{"compound": "WMo2Al", "space_group": "P42/mmc", "method": "HSE", "calculated band gap [eV]": 0.0}
{"compound": "LuNa3Cl6", "space_group": "R-3, No. 148", "method": "BLYP+D3", "calculated band gap [eV]": 5.5}
{"compound": "InAlB4N2Sb4", "space_group": "Cm, No. 8", "method": "HSE", "calculated band gap [eV]": 0.0}
{"compound": "K2MgH4", "space_group": "I4/mmm", "system": "(001) surface, 20.1 Å film", "method": "HSEsol", "calculated band gap [eV]": 3.5}
{"compound": "PtV2(001) surface", "space_group": "Fmmm, No. 69", "system": "5.9 Å thick film", "method": "HSE", "calculated band gap [eV]": 0.0}
{"compound": "BeZn3Te4", "space_group": "I-42m", "system": "(100) surface, 6.0 Å film", "method": "HISS", "calculated band gap [eV]": 1.5}
{"compound": "TiHfTe6", "space_group": "P1, No. 1", "method": "HSE06+D3(BJ)", "calculated band gap [eV]": 0.0}
{"compound": "SnZrS2Te2", "space_group": "Pm, No. 6", "method": "HSE06+D3(BJ)", "calculated band gap [eV]": 0.0}